First-principles data

Task: estimate the MS1 result for a (100) slab of In2Ga2AlN5 (C2, #5) (film thickness 11.1 Å) (remark: doubtful: it includes the strain energy of another functional's geometry).
Answer: γ_surf 2.34 J m-2

Q: What does r²SCAN+D3(BJ)+SOC give for a (110) slab of Ag3Cu2 (P4mm, #99) (film thickness 4.0 Å) (remark: doubtful)?
A: The workfunction is 4.49 eV.

Task: estimate the HSE06 result for chalcopyrite CdSiAs2 (I-42d).
Answer: theoretical maximum gap around the Fermi energy 1.461 eV and theoretical energy gap between occupied and unoccupied states 1.461 eV
In the lab, it shows a band gap of 1.55 eV (chalcopyrite, 298 K, direct).

Task: estimate the MS-PBEl result for the (110) surface of Ca2LaY (P4mm) (7.9 Å film).
Answer: electronic DOS in a window of about ±0.2 eV centered on the Fermi energy 1.247 states/eV per atom